Calculated properties

Compound  Space group  Method  Result
C₁₅H₁₈BrNO₃  P2₁, No. 4  r2SCAN+rVV10 shifted to the HSE06 gap  refractive index extrapolated to infinite wavelength 1.70; clamped-ion dielectric permittivity ε(∞) 2.90; 589 nm refractive index 1.73; long-wavelength birefringence 0.112; birefringence (λ = 589 nm) 0.125; constringence 31
C4H12N6NiS2  P21/c  r2SCAN+rVV10 shifted to the HSE06 gap  refractive index extrapolated to infinite wavelength 1.82; clamped-ion dielectric permittivity ε(∞) 3.32; 589 nm refractive index 1.86; long-wavelength birefringence 0.162; birefringence (λ = 589 nm) 0.175; constringence 34
SmSbO₄  P2₁/c, No. 14  r2SCAN shifted to the HSE06 gap  refractive index extrapolated to infinite wavelength 1.96; clamped-ion dielectric permittivity ε(∞) 3.83; 589 nm refractive index 1.99; long-wavelength birefringence 0.045; birefringence (λ = 589 nm) 0.046; constringence 39
CuFeAlO₄  P2₁, No. 4  r2SCAN+U shifted to the HSE06 gap  refractive index extrapolated to infinite wavelength 2.07; clamped-ion dielectric permittivity ε(∞) 4.28; 589 nm refractive index 2.15; long-wavelength birefringence 0.099; birefringence (λ = 589 nm) 0.114; constringence 15
CdF₂·2H₂O  C2/m, No. 12  r2SCAN+rVV10 shifted to the HSE06 gap  refractive index extrapolated to infinite wavelength 1.49; clamped-ion dielectric permittivity ε(∞) 2.23; 589 nm refractive index 1.50; long-wavelength birefringence 0.057; birefringence (λ = 589 nm) 0.057; constringence 78
TlMnInF₆  P3̄1c, No. 163  r2SCAN+U shifted to the HSE06 gap  refractive index extrapolated to infinite wavelength 1.54; clamped-ion dielectric permittivity ε(∞) 2.37; 589 nm refractive index 1.56; long-wavelength birefringence 0.006; birefringence (λ = 589 nm) 0.006; constringence 43
C₁₆H₁₈N₄Na₂O₁₂V₂  P1̄, No. 2  r2SCAN+rVV10 shifted to the HSE06 gap  refractive index extrapolated to infinite wavelength 1.97; clamped-ion dielectric permittivity ε(∞) 3.88; 589 nm refractive index 2.22; long-wavelength birefringence 0.611; birefringence (λ = 589 nm) 1.059; direct optical absorption onset E_onset at 1 μm⁻¹ 2.42 eV
Cs₃KCl₄  Cmmm, No. 65  r2SCAN+rVV10 shifted to the HSE06 gap  refractive index extrapolated to infinite wavelength 1.57; clamped-ion dielectric permittivity ε(∞) 2.47; 589 nm refractive index 1.59; long-wavelength birefringence 0.001; birefringence (λ = 589 nm) 0.001; constringence 49
C₁₅H₁₄N₂O₂  P1̄, No. 2  r2SCAN+rVV10 shifted to the HSE06 gap  refractive index extrapolated to infinite wavelength 1.75; clamped-ion dielectric permittivity ε(∞) 3.08; 589 nm refractive index 1.80; long-wavelength birefringence 0.266; birefringence (λ = 589 nm) 0.298; constringence 24
RbKPdH₂  I4mm, No. 107  r2SCAN shifted to the HSE06 gap  refractive index extrapolated to infinite wavelength 2.16; clamped-ion dielectric permittivity ε(∞) 4.66; 589 nm refractive index 3.10; long-wavelength birefringence 0.373; birefringence (λ = 589 nm) 1.526; direct optical absorption onset E_onset at 1 μm⁻¹ 2.03 eV
TlYS₂  R3̄m, No. 166  r2SCAN+rVV10 shifted to the HSE06 gap  refractive index extrapolated to infinite wavelength 2.57; clamped-ion dielectric permittivity ε(∞) 6.60; 589 nm refractive index 2.74; long-wavelength birefringence 0.087; birefringence (λ = 589 nm) 0.110; direct optical absorption onset E_onset at 1 μm⁻¹ 3.28 eV
Rb₂C₃O₃N₃H  Cmcm, No. 63  r2SCAN shifted to the HSE06 gap  refractive index extrapolated to infinite wavelength 1.67; clamped-ion dielectric permittivity ε(∞) 2.79; 589 nm refractive index 1.69; long-wavelength birefringence 0.292; birefringence (λ = 589 nm) 0.317; constringence 40